Calculated properties

DFT-LDA gives cubic calcium fluorosilicate (Fm-3m) an electron band mass of 0.64 m_0.
DFT (PBEsol) predicts that orthorhombic InGa2AsSb2 (Imm2) (+4.5% uniaxial strain along [001]) has an average volume per atom of 28.9 Å^3/atom.
PBEsol+DMFT gives cubic AlPd2V (Fm-3m) (on the lattice of VNi2Al) a largest long-lived d-shell local moment in the paramagnetic state of 1.378 Bohr magnetons, a maximum instantaneous local moment of a d shell of 2.308 Bohr magnetons and a m*/m_band of 2.105.
DFT (PBEsol) gives tetragonal InTi (P4/mmm) an ab-plane electron-phonon resistivity at 300 K of 13.08 μΩ·cm, a phonon-limited resistivity along the c axis at 300 K of 30.32 μΩ·cm, an electron-phonon coupling strength λ of 0.244 and a conduction-electron mean free path at 300 K of 7.616 nm.
Experimentally, Na2KSb (Fm-3m) has a band gap of 1.0 eV (cubic, p-type photocathode). HSE12 predicts that cubic Na2KSb (Fm-3m) has a theoretical minimum direct band gap of 1.628 eV.
DFT (PBEsol) gives CrGe (P213) (+0.5% biaxial strain in the (001) plane) an average volume per atom of 13.1 Å^3/atom.
GFN1-xTB (tight binding) gives tetragonal Al2GaInP4 (I-4) an average volume per atom of 22.7 Å^3/atom.
r2SCAN meta-GGA predicts that rhombohedral Ga3InP3Sb (R3m) has a minimum optical phonon frequency ω_min at the Γ point (imaginary modes negative) of 30.78 cm-1.